Within GGA-PBEsol, Y4AlSb5 (I4/m) is found to have an electronic DOS in a window of about ±0.2 eV centered on the Fermi energy of 0.337 states/eV per atom.
Within PBEsol+DMFT, Cr8Co (I4/mmm) (-1.2% uniaxial strain along [100]) is found to have a largest persistent d-electron local moment in the paramagnet of 0.752 Bohr magnetons, a max. instantaneous d moment of 1.959 Bohr magnetons and a quasi-particle mass in units of the bare band mass of 1.591.
Within mBJ, Mg2Cd2ZnTe5 (Imm2) is found to have a mh* (harmonic average over directions) of 0.419 mₑ and a median optical excitation energy of 5.330 eV.
Within BEEF-vdW, ScBi2Sb (Cmc21) (remark: doubtful: it includes the strain energy of another functional's geometry) is found to have a heat of formation of -0.25 eV per atom.
Ti2CN (C2/m) (+3% uniaxial strain along [100]) was studied in r²SCAN, where its distance from C to its farthest first-shell neighbor equals 2.170 angstrom and its avg. transverse strain εT equals -0.569 %.
InGaCuO4 (R3m) was studied in r²SCAN-L (remark: doubtful: it includes the strain energy of another functional's geometry), where its heat of formation equals -1.50 eV per atom.
ThSeF2 (Pmmn) was studied in GGA-PBEsol, where its lowest optical phonon frequency at Γ (imaginary shown as negative) equals 73.56 cm^-1, its mean clamped-ion dielectric constant equals 6.164 and its n_avg (long-wavelength limit, mean over directions) equals 2.483.
Within AM05, Ga4NAs2Sb (R3m) is found to have an electronic DOS in a window of about ±0.2 eV centered on the Fermi energy of 0.122 states/eV per atom.
Within PET-OMat-S (machine-learned potential), Ta2PdSb3 (P-4m2) (on the lattice of Hf2PdSb3) is found to have a B0 of 84 GPa.
Hg2Zn2SSe3 (R3m) was studied in r²SCAN (remark: doubtful: the gap is so narrow that the bands may be crossed or inverted), where its computed E_gap equals 0.07 eV.
BaMgZnGa2 (I-4m2) was studied in r²SCAN, where its electronic DOS in a window of about ±0.4 eV centered on the Fermi energy equals 0.446 states/eV per atom.
CaRu2S5O (Cm) (+2% uniaxial strain along [100], other dimensions held) was studied in GGA-PBEsol, where its electronic DOS in a window of about ±0.2 eV centered on the Fermi energy equals 0.386 states/eV per atom, its elastic strain energy equals 2.735 meV per atom and its uniaxial stress (+ tensile, − compressive) equals 2.828 GPa.
AgCdPS4 (I-4) (on the lattice of NaCdPS4) was studied in TPSS, where its effective mass of electrons equals 0.25 mₑ.
Mg2AsN3 (Cmc21) (+1.12% shear strain between [100] and [001]) was studied in HSE06+BSE, where its median optical excitation energy equals 7.807 eV.
Within GAM, C10H8Br2I2Sb2Pt (P-1) (remark: doubtful: it includes the strain energy of another functional's geometry) is found to have a heat of formation of 0.05 eV per atom.
Mo3Co3Cu (R3m) (at 12 GPa) was studied in r²SCAN, where its computed E_gap equals 0.00 eV.
V3Cr3Ge2 (R32) was studied in PET-OMat-S (machine-learned potential) (remark: without LO-TO splitting), where its ω_max(Γ) equals 302 cm^-1.
Within r²SCAN, scandium(III) phosphate (Cmcm) is found to have a ΘD (elastic) of 647.3 K.
Within r²SCAN, La2Co4InGa3 (P-4m2) (+1% uniaxial strain along [001]) is found to have an average volume per atom of 17.8 Å^3/atom.
W3Co2Al3 (P-62m) (-1.2% biaxial strain in the (11-20) plane) was studied in HISS, where its average volume per atom equals 13.9 Å^3/atom.
Within r²SCAN, Sr2Bi2S7 (Imma) (at 8 GPa) is found to have an average volume per atom of 23.5 Å^3/atom.
Within vdW-DF2, Co6PdGe4 (P3m1) (remark: doubtful: it includes the strain energy of another functional's geometry) is found to have a heat of formation of 0.32 eV per atom.
Within GGA-PBEsol, CoAg (R-3m) (no spin) is found to have an average volume per atom of 13.3 Å^3/atom.
Cs4CrSiBr12 (R-3m) was studied in r²SCAN+rVV10, where its electronic DOS in a window of about ±0.4 eV centered on the Fermi energy equals 0.934 states/eV per atom, its degree of spin polarisation around EF equals 22.61 % and its highest spin moment of any atom equals 2.591 Bohr magnetons.